Simulation summary

formula, symmetry, system, theory, remark, result
SrMgGe3 (strontium magnesium germanide), "Cmcm, orthorhombic", "(001)-oriented surface, 8.1 Å thin film", r²SCAN+rVV10, -, N(E) within ~0.2 eV of EF 0.413 states/eV per atom
intermetallic Ta2Mn, "I4/mmm, tetragonal", "(001)-oriented surface, 4.8 Å thin film", HSE, -, N(E) within ~0.2 eV of EF 0.765 states/eV per atom; spin polarisation of the electronic states near the Fermi level 12.12 %; maximum local spin moment 1.151 μB
intermetallic CuZnBi, "Cmcm, orthorhombic", -, HSE06+D3(BJ), -, N(E) within ~0.2 eV of EF 0.247 states/eV per atom
CaCu2GaGe (calcium copper gallium germanide), "Imm2, orthorhombic", "(010)-oriented surface, 12.2 Å thin film", HSE03, -, N(E) within ~0.2 eV of EF 0.409 states/eV per atom
Ba2AuSe, Cmcm, "(100) surface, 11.3 Å film", r²SCAN+D3(BJ)+SOC, doubtful, N(E) within ~0.2 eV of EF 0.534 states/eV per atom
Ba2PtSi, R3m, -, BEEF-vdW, -, N(E) within ~0.2 eV of EF 0.702 states/eV per atom; average electron speed at the Fermi level 2.787 10⁵ m/s
intermetallic Y5CuGa4, "P4/mmm, tetragonal", "(101)-oriented surface, 10.2 Å thin film", HSE, -, N(E) within ~0.2 eV of EF 0.635 states/eV per atom
intermetallic Fe5Co6Al, -, "slab model of the (001) surface, ~12 Å slab cut parallel to the {110} planes of the cubic parent structure", GGA-PBEsol, -, N(E) within ~0.2 eV of EF 0.654 states/eV per atom; spin polarisation of the electronic states near the Fermi level -44.93 %; maximum local spin moment 2.881 μB